DFT results

formula; space group; functional; remark; result; measured
Pb2TiO4; Imm2; r²SCAN+rVV10; -; net magnetization 0.00 μB/atom; -
trigonal LiNbTeO6; P312, #149; r²SCAN; -; "electronic dielectric constant 4.00; minimum optical vibrational frequency -52 1/cm; max. Gamma-point phonon frequency (incl. LO/TO splitting) 747 1/cm"; -
CaTeBrF; P4/nmm; r²SCAN+rVV10, for the best-conducting or the mean polarisation; above a zero of ε1 at 1.49 eV that is too damped to count; lowest plasmon energy for the most conductive or the average polarisation 4.62 eV; -
rhombohedral silver nitrate (AgNO3); R3c, #161; a fit to the RPA's screening (on r²SCAN's bands); -; range-separation parameter μ 1.42 Å⁻¹; -
tetragonal KHg2Tl2; I4/mmm, #139; PBEsol with the coupling to phonons; -; Sommerfeld coefficient 16.98 mJ/(mol K²); -
monoclinic Li2Hg2GeSe5; C2, #5; r²SCAN; -; net magnetization 0.00 μB/atom; -
hexagonal copper hydride (CuH); P6_3mc, #186; r²SCAN; -; net magnetization 0.00 μB/atom; -
rhombohedral RbBr2Cl; R3m, #160; r²SCAN+rVV10; -; "crystallographic density D_x 3.72 g/cm³; formation energy with respect to competing phases 40 meV/atom; cohesive energy per atom 2.43 eV atom⁻¹"; -
hexagonal Zn2InGaO5; P6_3/mmc, #194; HSE06; -; enthalpy of formation -1.69 eV atom⁻¹; -
monoclinic Cu2As3P; Pc, #7; r²SCAN; -; enthalpy of formation -0.03 eV atom⁻¹; -
EuOs4Sb12; Im-3; r²SCAN; -; net magnetization 0.34 μB/atom; saturation moment per atom 0.353 μB (filled skutterudite, single crystal, printed per Eu)
monoclinic SrPo6Te2; P2_1, #4; r²SCAN; -; net magnetization 0.00 μB/atom; -
orthorhombic Na2BaPt; Cmcm, #63; r²SCAN; -; "solar-weighted absorptance of a planar surface 46 %; −Re(ε)/Im(ε) at a wavelength of 633 nm 0.63; optical reflectivity at a wavelength of 633 nm 56 %; visible light transmittance of a film 10 nm thick 56 %; polarization contrast in reflectance at 633 nm 33 points; median-to-maximum ratio of the plasma frequencies along the three principal axes 0.86"; -
tetragonal Sn2Nb2O7; I4_1, #80; r²SCAN; -; enthalpy of formation -2.26 eV atom⁻¹; -
rhombohedral Cd2SnSe3; R3m, #160; r²SCAN; -; electron effective mass 0.21 m_e; -
tetragonal ThCoSi; I4_1md, #109; PBEsol; -; average volume per atom 18.6 Å^3/atom; -